First-principles data

Within DFT-HSE06, Hf3Ti2NbCoSb2 (Amm2, no. 38) is found to have a density of states within about 0.4 eV of the Fermi level of 0.466 states/eV per atom and an energy of mixing from Hf3Ti3CoSb2 and Hf3Nb3CoSb2 in the P-62m structure of -4.629 meV/atom.
CaPd4Au8 (C2/m) was studied in HSEsol, where its density of states within about 0.4 eV of the Fermi level equals 0.258 states/eV per atom.
Within DFT-HSE06, a neutral zirconium vacancy (VZr) (3-fold site) in Zr4GaN3 (P6_3/mmc, no. 194) (48-atom supercell) is found to have a density of states within about 0.4 eV of the Fermi level of 0.255 states/eV per atom.
Neutral oxygen at an interstitial site (O_i) in Co5NiSe8 (I-4m2, no. 119) (28-atom supercell) was studied in DFT-PBEsol, where its density of states within about 0.4 eV of the Fermi level equals 0.593 states/eV per atom.